Calculated properties

With DFT-r2SCAN, we obtain for a Zn atom (bonded to 4 O at 1.91 to 2.14 Å) in amorphous InGaZnO4 quenched at 270 K/ps (defect-free, quenched sample 2) (remark: such values missed their lab check; a learned potential made the glass; the sign means little, as η is near 1) a ⁶⁷Zn NQCC (C_Q) of 25.8 MHz and an asymmetry parameter of the nuclear quadrupole interaction of 0.93.